clean GaN(101̄0), surface Ga atom (bonded to 3 N, and to O of the adsorbate; 0.1 Å below the adsorbate-free surface's top heavy atom) beside reacted AlMe2(OiPr) (split into C4H10AlO (on Ga and N) and CH3 (on Ga)), coverage 1.01 per nm²; r2SCAN ΔSCF on r2SCAN+rVV10 geometries (remark: its lab check passed, but had no case like this; other products may be lower); binding energy offset of the gallium 2p3/2 photoemission peak from the substrate's own peak: 0.31 eV; Ga 2p3/2 XPS shift due to initial-state effects, measured from the substrate's own peak: 0.10 eV; final-state (screening) contribution to the Ga 2p3/2 binding energy shift from the substrate line: 0.21 eV